Q: What does MACE-MPA-0+D3(BJ) (machine-learned potential) give for SmOF (samarium oxide fluoride) in Pnma, #62?
A: The cell volume per atom is 13.2 Å³ per atom.

Task: estimate the LDA result for the (010) surface of CuGeSiP₃ in Cm, #8 (7.5 Å slab) (remark: doubtful: it includes the strain energy of another functional's geometry).
Answer: surface energy per unit area 1.03 J/m²